compound, space group, method, formation energy [eV/atom]
Pb3SnSTe3, R3m, r²SCAN, -0.48
AlCu₂Mn Heusler alloy, Fm3̄m, TM, -0.14
monoclinic ZnMg₃O₄, C2/m, r²SCAN, -2.61
monoclinic BiTl₂AsTe₄, P2/m, GGA-PBEsol, -0.17